First-principles data

With PET-OMAD-S (machine-learned potential), we obtain for ordered Cd0.5Hg0.5Se0.25Te0.75 (space group R3m) a C44 of 10.95 GPa, a Poisson's ratio (Hill) of 0.364, a longitudinal sound velocity v_l (polycrystalline) of 2.924 km s⁻¹, a shear sound speed (polycrystalline) of 1.352 km s⁻¹ and a Debye temperature from elastic wave velocities of 141.4 K. Calculations on AlZn3 (space group P63/mmc) with SevenNet-0 (machine-learned potential) yield a C44 of 8.02 GPa, a largest normal-mode wavenumber at the simulation cell's Brillouin-zone center of 237.8 cm⁻¹, an alloy formation energy referenced to the P63/mmc phases of aluminum and zinc of 16.52 meV per atom, a Poisson's ratio (Hill) of 0.400, a longitudinal sound velocity v_l (polycrystalline) of 3.562 km s⁻¹ and a shear sound speed (polycrystalline) of 1.453 km s⁻¹. Calculations on Ti3W2Si3 (space group P63/mcm) with PET-MAD-S 1.6 (machine-learned potential) yield a C44 of 79.48 GPa, a largest normal-mode wavenumber at the simulation cell's Brillouin-zone center of 453.6 cm⁻¹, a Poisson's ratio (Hill) of 0.262, a longitudinal sound velocity v_l (polycrystalline) of 6.257 km s⁻¹, a shear sound speed (polycrystalline) of 3.553 km s⁻¹ and a Debye temperature from elastic wave velocities of 475.8 K. With Stillinger-Weber (force field), we obtain for ordered Cd0.8Hg0.2S (space group R3m) a C44 of 34.49 GPa. With PET-OMat-S (machine-learned potential), we obtain for ordered Mg0.5Hg0.5S (space group R3m) a C44 of 15.16 GPa. Calculations on TaNb3Co8 (space group R3m) with SevenNet-0 (machine-learned potential) yield a C44 of 48.66 GPa. With PET-OMat-S (machine-learned potential), we obtain for ordered NiGe0.25Si0.75 (space group R3) a C44 of 24.51 GPa and a Poisson's ratio (Hill) of 0.402. With PET-MAD-S 1.6 (machine-learned potential), we obtain for Hg2AsI (space group R3m) a C44 of 2.86 GPa. Calculations on IrPd2NiGe2 (space group P-4m2) with PET-OMat-S (machine-learned potential) yield a C44 of 26.51 GPa, a Poisson's ratio (Hill) of 0.383, a longitudinal sound velocity v_l (polycrystalline) of 4.374 km s⁻¹, a shear sound speed (polycrystalline) of 1.905 km s⁻¹ and a Debye temperature from elastic wave velocities of 260.2 K. Calculations on SrCdSnH2 (space group P3m1) with GGA-PBEsol (remark: doubtful) yield a C44 of 29.89 GPa, a Poisson's ratio (Hill) of 0.218, a longitudinal sound velocity v_l (polycrystalline) of 3.710 km s⁻¹, a shear sound speed (polycrystalline) of 2.227 km s⁻¹ and a Debye temperature from elastic wave velocities of 278.1 K. Calculations on In5PAs2Sb2 (space group R3m) with PET-MAD-S 1.6 (machine-learned potential) yield a C44 of 20.74 GPa, a Poisson's ratio (Hill) of 0.301, a Vickers hardness (empirical model) of 3.529 GPa, a longitudinal sound velocity v_l (polycrystalline) of 3.878 km s⁻¹, a shear sound speed (polycrystalline) of 2.068 km s⁻¹ and a Debye temperature from elastic wave velocities of 220.5 K. With MACE-MPA-0 (machine-learned potential), we obtain for ordered HfGe0.5Si0.5O4 (space group I-4) a C44 of 76.57 GPa, a largest normal-mode wavenumber at the simulation cell's Brillouin-zone center of 805.2 cm⁻¹, a Poisson's ratio (Hill) of 0.311, a longitudinal sound velocity v_l (polycrystalline) of 6.670 km s⁻¹, a shear sound speed (polycrystalline) of 3.494 km s⁻¹ and a Debye temperature from elastic wave velocities of 535.5 K.